rutile SnO$_2$, clean (110) surface, ordered monolayer of the thiol C11H24S (R-SH → RS* + H*, R = undecyl, H* on a surface anion)
functional: BEEF-vdW on rev-vdW-DF2 geometries
remark: not checked against measurements; sensitive to the slab's thickness; a small difference, which magnifies errors
reaction energy per added molecule (on going from 2.33 to 3.11 per nm², negative if favourable): -1.3 eV
reaction energy per added molecule (on going from 3.11 to 4.66 per nm², negative if favourable): -0.3 eV